{"formula": "amorphous InGaZnO_x (In/Ga/Zn molar ratio 2/1/3)", "case": "Ga atom (bonded to 4 O at 1.82 to 1.89 Å), defect-free, quenched sample 5", "xc": "HSE06 on r2SCAN geometries", "remark": "such values missed their lab check; a learned potential made the glass; the sign means little, as η is near 1", "⁷¹Ga quadrupole coupling C_Q (eQV_zz/h) [MHz]": 15.1}
{"formula": "non-crystalline In-Ga oxide of metal composition In:Ga = 1:2", "case": "Ga atom (bonded to 6 O at 1.89 to 2.08 Å), defect-free, quenched sample 8", "xc": "r²SCAN", "remark": "such values missed their lab check; a learned potential made the glass; the sign means little, as η is near 1", "⁷¹Ga quadrupole coupling C_Q (eQV_zz/h) [MHz]": 9.9, "asymmetry parameter η of the electric field gradient tensor": 0.97}
{"formula": "Ga2O3 (amorphous)", "case": "Ga atom (bonded to 5 O at 1.85 to 2.00 Å), defect-free, quenched sample 5", "xc": "r²SCAN", "remark": "such values missed their lab check; a learned potential made the glass", "⁷¹Ga quadrupole coupling C_Q (eQV_zz/h) [MHz]": -26.8, "asymmetry parameter η of the electric field gradient tensor": 0.62}
{"formula": "amorphous InGaZnO_x (In/Ga/Zn molar ratio 1/4/1)", "case": "Ga atom (bonded to 4 O; 2.76 Å from the defect) at interstitial H (charge -1; as H on metal; nearest metals Ga at 1.8 Å, In at 1.9 Å, Ga at 2.8 Å, Ga at 3.0 Å and Zn at 3.2 Å)", "xc": "LAK on r2SCAN geometries", "remark": "such values missed their lab check; a learned potential made the glass; usually not the lowest form at this charge", "⁷¹Ga quadrupole coupling C_Q (eQV_zz/h) [MHz]": 13.4}
{"formula": "amorphous InGaZnO_x (In/Ga/Zn molar ratio 4/1/1)", "case": "Ga atom (bonded to 5 O at 1.86 to 1.98 Å), defect-free, quenched sample 7", "xc": "HSE06 on r2SCAN geometries", "remark": "such values missed their lab check; a learned potential made the glass", "⁷¹Ga quadrupole coupling C_Q (eQV_zz/h) [MHz]": 10.8}
{"formula": "non-crystalline In-Ga oxide of metal composition In:Ga = 1:5", "case": "Ga atom (bonded to 4 O and 1 H; to 5 O without the defect; 1.93 Å from the defect) at interstitial H (charge -1; as H on metal; nearest metals Ga at 1.6 Å, Ga at 1.9 Å, Ga at 2.6 Å, Ga at 2.9 Å and Ga at 3.0 Å)", "xc": "LAK on r2SCAN geometries", "remark": "such values missed their lab check; a learned potential made the glass; usually not the lowest form at this charge", "⁷¹Ga quadrupole coupling C_Q (eQV_zz/h) [MHz]": 20.3}
{"formula": "amorphous Ga-Zn oxide (Ga:Zn = 5:1)", "case": "Ga atom (bonded to 4 O; 3.74 Å from the defect) at an O vacancy (charge +2; the missing O was bonded to 3 Ga; nearest metals Ga at 1.6 Å, Ga at 2.2 Å, Ga at 2.6 Å, Ga at 3.3 Å and Ga at 3.4 Å)", "xc": "LAK on r2SCAN geometries", "remark": "such values missed their lab check; a learned potential made the glass; includes a lasting rearrangement of the glass", "⁷¹Ga quadrupole coupling C_Q (eQV_zz/h) [MHz]": -22.9}
{"formula": "amorphous InGaZnO_x (In/Ga/Zn molar ratio 1/3/2)", "case": "Ga atom (bonded to 4 O; 3.78 Å from the defect) at interstitial H (charge -1; as H on metal; nearest metals Zn at 1.6 Å, Ga at 1.9 Å, Ga at 2.7 Å, Zn at 2.7 Å and Zn at 3.6 Å)", "xc": "r²SCAN", "remark": "such values missed their lab check; a learned potential made the glass; usually not the lowest form at this charge", "⁷¹Ga quadrupole coupling C_Q (eQV_zz/h) [MHz]": 6.7, "asymmetry parameter η of the electric field gradient tensor": 0.85}
{"formula": "amorphous Ga-Zn oxide (Ga:Zn = 1:1)", "case": "Ga atom (bonded to 4 O; 3.59 Å from the defect) at interstitial H (charge +1; as a hydroxyl; nearest metals Zn at 2.3 Å, Zn at 2.4 Å, Zn at 2.4 Å, Zn at 2.6 Å and Ga at 3.6 Å)", "xc": "r²SCAN", "remark": "such values missed their lab check; a learned potential made the glass", "⁷¹Ga quadrupole coupling C_Q (eQV_zz/h) [MHz]": -26.6, "asymmetry parameter η of the electric field gradient tensor": 0.43}
{"formula": "amorphous InGaZnO_x (In/Ga/Zn molar ratio 1/3/6)", "case": "Ga atom (bonded to 4 O at 1.83 to 1.87 Å) (the higher in coupling of 2 such), defect-free, quenched sample 7", "xc": "HSE06 on r2SCAN geometries", "remark": "such values missed their lab check; a learned potential made the glass", "⁷¹Ga quadrupole coupling C_Q (eQV_zz/h) [MHz]": 11.1}
{"formula": "non-crystalline Ga-Zn oxide of metal composition Ga:Zn = 2:1", "case": "Ga atom (bonded to 4 O; 3.14 Å from the defect) at interstitial H (charge -1; as a hydroxyl; nearest metals Zn at 2.3 Å, Ga at 2.5 Å, Ga at 3.1 Å, Zn at 3.4 Å and Ga at 3.4 Å)", "xc": "LAK on r2SCAN geometries", "remark": "such values missed their lab check; a learned potential made the glass; metals trap two of the electrons", "⁷¹Ga quadrupole coupling C_Q (eQV_zz/h) [MHz]": -18.7}
{"formula": "amorphous InGaZnO_x (In/Ga/Zn molar ratio 2/3/1)", "case": "Ga atom (bonded to 4 O and 1 H; to 4 O without the defect; 1.94 Å from the defect) at an O vacancy with one H 2.6 Å away (charge -1; as H on metal; the missing O was bonded to 3 In; the metals nearest to the vacant site are In at 1.5 Å, In at 2.0 Å, In at 2.3 Å, Ga at 3.1 Å and Zn at 3.2 Å)", "xc": "LAK on r2SCAN geometries", "remark": "such values missed their lab check; a learned potential made the glass; metals trap two of the electrons, and in HSE06 such forms are almost never as stable as charge +1", "⁷¹Ga quadrupole coupling C_Q (eQV_zz/h) [MHz]": -19.3}
{"formula": "non-crystalline In-Ga oxide of metal composition In:Ga = 2:1", "case": "Ga atom (bonded to 5 O; 2.49 Å from the defect) at interstitial H (charge +1; as a hydroxyl; nearest metals Ga at 2.5 Å, In at 2.7 Å, In at 2.8 Å, Ga at 3.1 Å and In at 3.1 Å)", "xc": "r²SCAN", "remark": "such values missed their lab check; a learned potential made the glass; includes a lasting rearrangement of the glass; the sign means little, as η is near 1", "⁷¹Ga quadrupole coupling C_Q (eQV_zz/h) [MHz]": 14.1, "asymmetry parameter η of the electric field gradient tensor": 0.99}
{"formula": "amorphous In-Ga-Zn oxide (In:Ga:Zn = 1:2:1)", "case": "Ga atom (bonded to 5 O at 1.89 to 1.97 Å), defect-free, quenched sample 7", "xc": "HSE06 on r2SCAN geometries", "remark": "such values missed their lab check; a learned potential made the glass", "⁷¹Ga quadrupole coupling C_Q (eQV_zz/h) [MHz]": -10.0}
{"formula": "non-crystalline In-Ga oxide of metal composition In:Ga = 1:1", "case": "Ga atom (bonded to 4 O; to 5 O without the defect; 2.37 Å from the defect) at an O vacancy holding two H (charge +2; as one H on metal and a hydroxyl; the missing O was bonded to 3 In and 1 Ga; nearest metals In at 2.0 Å, In at 2.2 Å, Ga at 2.4 Å, In at 2.8 Å and In at 3.8 Å)", "xc": "HSE06 on r2SCAN geometries", "remark": "such values missed their lab check; a learned potential made the glass", "⁷¹Ga quadrupole coupling C_Q (eQV_zz/h) [MHz]": -32.4}